Computed values

At the RPBE on rescaled rev-vdW-DF2 geometries level, H migration toward the Co/Si-terminated (100) face of CoSi from just beneath it (1.3 H nm⁻², initial state: lowest-energy site 2.15–4.3 Å deep, final state: lowest-energy site ≤ 2.15 Å deep) (remark: not checked against measurements; not the effective barrier, as the route passes a lower minimum that would trap the atom) shows a transition-state energy relative to the initial state, excluding zero-point energy of 0.32 eV.
At the RPBE on rescaled rev-vdW-DF2 geometries level, outward diffusion of F at the Si-terminated C49-TiSi2(021) surface (axes a < c < b, the most weakly bound atom of an adsorbed layer of 9.8 F atoms/nm² (8 per cell), with the others left on the surface, from its most stable site 2.37 to 4.73 Å deep to that up to 2.37 Å deep) (remark: not checked against measurements; the real surface would probably be partly covered by its own adatoms; a lower minimum on the inner side makes the barrier from there higher; the saddle leads to a state with a displaced host atom; not the effective barrier, as the route passes a lower minimum that would trap the atom) shows a transition-state energy relative to the initial state, excluding zero-point energy of -0.01 eV.
According to BEEF-vdW on rescaled rev-vdW-DF2 geometries, diffusion of subsurface C toward the Si-terminated NiSi2(111) surface (2.0 C nm⁻², initial state: lowest-energy site 2.58–5.16 Å deep, final state: lowest-energy site ≤ 2.58 Å deep) (remark: not checked against measurements; a whole plane shifted sideways, so it may depend on the slab's size; not the effective barrier, as the route passes a lower minimum that would trap the atom) has a transition-state energy relative to the initial state, excluding zero-point energy of 0.47 eV.
According to rev-vdW-DF2, B migration toward the Co/Si-terminated (110) face of CoSi2 from just beneath it (1.2 B nm⁻², initial state: lowest-energy site 2.15–4.3 Å deep, final state: lowest-energy site ≤ 2.15 Å deep) (remark: not checked against measurements; a lower route may have been missed; the saddle leads to a state with a displaced host atom; not the effective barrier, as the route passes a lower minimum that would trap the atom) has a transition-state energy relative to the initial state, excluding zero-point energy of 0.83 eV.
According to r2SCAN+rVV10 on rescaled rev-vdW-DF2 geometries, B out-diffusion at the Si-terminated hexagonal MoSi2(10-11) surface (1.4 B nm⁻², initial state: lowest-energy site 2.15–4.3 Å deep, final state: lowest-energy site ≤ 2.15 Å deep) (remark: not checked against measurements; the saddle leads to a state with a displaced host atom; not the effective barrier, as the route passes a lower minimum that would trap the atom) has a transition-state energy relative to the initial state, excluding zero-point energy of 0.68 eV.
According to RPBE on rescaled rev-vdW-DF2 geometries, diffusion of subsurface N toward the Al-terminated RuAl(100) surface (least strongly bound atom of the N adlayer (5.6 nm⁻², 4 per cell), from its lowest-energy site within 2.15 Å below the surface to its lowest-energy adsorption site, other adatoms remaining on the surface) (remark: not checked against measurements; metastable, as a structure with another adatom moved lies lower; the saddle leads to a state with another adatom moved; not the effective barrier, as the route passes a lower minimum that would trap the atom) has a transition-state energy relative to the initial state, excluding zero-point energy of 0.11 eV.
According to BEEF-vdW on rescaled rev-vdW-DF2 geometries, fluorine outdiffusion at the rhodium (100) surface (most weakly bound atom of a 10.4 atoms/nm² F adlayer (6 per cell), the rest remaining adsorbed, from its most stable site at a depth of 2.15–4.3 Å to its most stable subsurface site within 2.15 Å of the surface) (remark: not checked against measurements; the saddle leads to a state with a displaced host atom; the saddle leads to a state with another adatom moved; not the effective barrier, as the route passes a lower minimum that would trap the atom) has a transition-state energy relative to the initial state, excluding zero-point energy of 0.38 eV.
At the BEEF-vdW on rescaled rev-vdW-DF2 geometries level, inward diffusion of B at the Ir(100) surface (1.7 B atoms/nm², from its most stable site up to 2.15 Å deep to that 2.15 to 4.3 Å deep) (remark: not checked against measurements; the real surface reconstructs, unlike this one; a host atom moved far off its site; the saddle leads to a state with a displaced host atom; not the effective barrier, as the route passes a lower minimum that would trap the atom) shows a transition-state energy relative to the initial state, excluding zero-point energy of 1.74 eV.
According to RPBE on rescaled rev-vdW-DF2 geometries, nitrogen in-diffusion at the stepped Ru(10-15) surface (1.0 N/nm², most stable site at depth ≤ 2.15 Å → most stable site at 2.15–4.3 Å depth) (remark: not checked against measurements; not the effective barrier, as the route passes a lower minimum that would trap the atom) has a transition-state energy relative to the initial state, excluding zero-point energy of 2.40 eV.
According to rev-vdW-DF2, outward diffusion of N at the Al-terminated NiAl(100) surface (the most weakly bound atom of an adsorbed layer of 10.6 N atoms/nm² (7 per cell), with the others left on the surface, from its most stable site up to 2.15 Å deep to that on the surface) (remark: not checked against measurements; metastable, as a structure with another adatom moved lies lower; not the effective barrier, as the route passes a lower minimum that would trap the atom) has a transition-state energy relative to the initial state, excluding zero-point energy of 3.33 eV.
At the rev-vdW-DF2 level, out-diffusion of oxygen at the Al-terminated (001) surface of θ-CuAl2 (most weakly bound atom of a 9.6 atoms/nm² O adlayer (7 per cell), the rest remaining adsorbed, from its most stable site at a depth of 2.15–5 Å to its most stable subsurface site within 2.15 Å of the surface) (remark: not checked against measurements; the layer reconstructs the surface, and other reconstructions may be lower; a whole plane shifted sideways, so it may depend on the slab's size; a lower minimum on the inner side makes the barrier from there higher; not the effective barrier, as the route passes a lower minimum that would trap the atom) shows a transition-state energy relative to the initial state, excluding zero-point energy of 0.80 eV.